Simulation summary

Mo$_{3}$Se$_{3}$I in R-3, No. 148, neutral molybdenum self-interstitial (Mo$_{\mathrm{i}}$), 28-atom supercell, elemental reference states by OFR2 (remark: doubtful: it includes the strain energy of another functional's geometry) => defect formation energy 1.62 eV
Rh$_{3}$Ta$_{4}$ in P6/mmm, No. 191, neutral tantalum-site vacancy (VTa) (15-fold site), in the rhodium-rich limit, using a cell of 28 atoms by DFT (PBEsol) => defect formation energy 3.46 eV
Au$_{2}$NaKSe$_{2}$ in Amm2, No. 38, neutral selenium antisite on the gold site (SeAu), 24-atom supercell, elemental reference states by mBEEF (remark: doubtful: it includes the strain energy of another functional's geometry) => defect formation energy 1.20 eV
ThNa$_{2}$As$_{2}$ in P-3m1, No. 164, neutral thorium-site vacancy (VTh), 45-atom supercell, elemental reference states by DFT (r2SCAN) => defect formation energy 8.09 eV
Sc3Cu2Zn3 in P-62m, neutral He interstitial, 24-atom cell, from the pure elements by DFT (r2SCAN) => defect formation energy 1.51 eV
SnTiSSe$_{3}$, neutral selenium-site vacancy (VSe) (site 5 of 6) in a sheet, 36-atom supercell, elemental reference states by DFT (LDA) (remark: doubtful: it includes the strain energy of another functional's geometry) => defect formation energy 0.35 eV
Zr6NO2 in Pnnm, neutral N interstitial, 36-atom cell, from the pure elements by DFT (r2SCAN) => defect formation energy -3.21 eV
TiGeO$_{4}$ in Cmmm, No. 65, neutral titanium antisite on the germanium site (TiGe), 24-atom supercell, elemental reference states by MS-PBEl (remark: doubtful: it includes the strain energy of another functional's geometry) => defect formation energy -4.03 eV
WTaSe$_{3}$Te in Imm2, No. 44, neutral selenium antisite on the tellurium site (SeTe), 24-atom supercell, elemental reference states by rVV10 => defect formation energy -0.66 eV
CuMgCa in P31m, No. 157, neutral magnesium-site vacancy (VMg), 27-atom supercell, elemental reference states by hybrid DFT (HSE06) (remark: doubtful: it includes the strain energy of another functional's geometry) => defect formation energy 0.94 eV
AlGaSc$_{2}$N$_{4}$ in Pm, No. 6, neutral aluminum antisite on the scandium site (AlSc) (site 1 of 2), 32-atom supercell, elemental reference states by r2SCAN+D3(BJ) => defect formation energy 0.70 eV
MnKRbF$_{6}$ in F-43m, No. 216, neutral potassium-site vacancy (VK), 36-atom supercell, elemental reference states by DFT (PBEsol) => defect formation energy 5.78 eV
Ge$_{5}$Si$_{7}$ in P-4m2, No. 115, neutral silicon-site vacancy (VSi) (site 3 of 4), in the germanium-rich limit, using a cell of 48 atoms by DFT (r2SCAN) => defect formation energy 3.36 eV
MgAuP in P3m1, neutral Mg-on-Au antisite (3-fold site), 24-atom cell, from the pure elements by PET-MAD-S 1.6 (machine-learned potential) => defect formation energy -0.53 eV
La$_{4}$Sb$_{3}$O$_{4}$ in C2, No. 5, neutral lanthanum-site vacancy (VLa) (site 2 of 3), 33-atom supercell, elemental reference states by PET-MAD-S 1.6 (machine-learned potential) => defect formation energy 5.39 eV
Ti2CoCuAl4 in R-3m, neutral Cu-on-Ti antisite, 32-atom cell, from the pure elements by MACE-MPA-0 (machine-learned potential) => defect formation energy -1.75 eV
Ti$_{4}$SbN$_{2}$S in P-6m2, No. 187, neutral nitrogen-site vacancy (VN), 32-atom supercell, elemental reference states by DFT (PBEsol) => defect formation energy 4.21 eV
Sr$_{3}$GeO in Imma, No. 74, neutral oxygen self-interstitial (O$_{\mathrm{i}}$), 30-atom supercell, elemental reference states by MACE-MPA-0+D3(BJ) (machine-learned potential) => defect formation energy -3.98 eV
AgGeTaO5 in C2/c, neutral H interstitial, 32-atom cell, from the pure elements by rev-vdW-DF2 (remark: doubtful: it includes the strain energy of another functional's geometry) => defect formation energy 1.41 eV
InPtCoHf in R3m, No. 160, neutral hafnium antisite on the cobalt site (HfCo), 32-atom supercell, elemental reference states by DFT (r2SCAN) (remark: doubtful: it includes the strain energy of another functional's geometry) => defect formation energy 2.20 eV
CuYSi in P-6m2, No. 187, neutral silicon-site vacancy (VSi), 36-atom supercell, elemental reference states by DFT (PBEsol) (remark: doubtful: it relaxed to a cell whose proportions differ from the given one's by over 8%) => defect formation energy 2.66 eV
Ga$_{4}$Co$_{2}$Hf$_{3}$ in P3, No. 143, neutral hafnium antisite on the gallium site (HfGa) (12-fold site), 27-atom supercell, elemental reference states by r2SCAN+rVV10 (remark: doubtful: it includes the strain energy of another functional's geometry) => defect formation energy 1.02 eV
ZnHgTe$_{2}$ in P1, No. 1, neutral tellurium-site vacancy (VTe) (site 1 of 6), 24-atom supercell, elemental reference states by vdW-DF-cx (remark: doubtful: it includes the strain energy of another functional's geometry) => defect formation energy 2.19 eV
Pd$_{4}$YMg$_{3}$ in P4/mmm, No. 123, neutral palladium-site vacancy (VPd), 32-atom supercell, elemental reference states by MACE-MPA-0 (machine-learned potential) => defect formation energy 1.56 eV
Sb$_{6}$S$_{4}$Se$_{2}$Te$_{3}$, neutral sulfur antisite on the selenium site (SSe) (3-fold site) in a sheet, 30-atom supercell, elemental reference states by hybrid DFT (HSE06) (remark: doubtful: it includes the strain energy of another functional's geometry) => defect formation energy 0.11 eV
Ga$_{9}$Ag$_{3}$Sr in P-1, No. 2, neutral gallium-site vacancy (VGa) (10-fold site), 26-atom supercell, elemental reference states by DFT (PBEsol) => defect formation energy -0.04 eV
Rh$_{6}$In$_{3}$B$_{2}$Sn$_{2}$ in P-62m, No. 189, neutral indium-site vacancy (VIn), 26-atom supercell, elemental reference states by DFT (r2SCAN) => defect formation energy 2.70 eV
BiPd$_{2}$Sr in R-3m, No. 166, neutral palladium self-interstitial (Pd$_{\mathrm{i}}$), 32-atom supercell, elemental reference states by DFT (r2SCAN) => defect formation energy -0.17 eV
Rh$_{4}$SrSi$_{3}$ in P4/mmm, No. 123, neutral strontium self-interstitial (Sr$_{\mathrm{i}}$), 32-atom supercell, elemental reference states by r2SCAN+rVV10+SOC (remark: doubtful: it includes the strain energy of another functional's geometry) => defect formation energy 4.61 eV
CdSnSe2 in P-1, neutral Cd-on-Sn antisite (site 2 of 2), 24-atom cell, from the pure elements by SCAN (remark: doubtful: it includes the strain energy of another functional's geometry) => defect formation energy -0.42 eV
wurtz-stannite GaCd$_{2}$AgSe$_{4}$, neutral silver-site vacancy (VAg), 32-atom supercell, elemental reference states by hybrid DFT (HSE06) (remark: doubtful: it includes the strain energy of another functional's geometry) => defect formation energy 1.79 eV
MgSc2Pd4Sn in R-3m, neutral Pd vacancy (next to 3 Mg, 6 Pd, 4 Sc and 1 Sn), 32-atom cell, from the pure elements by DFT (r2SCAN) => defect formation energy 1.64 eV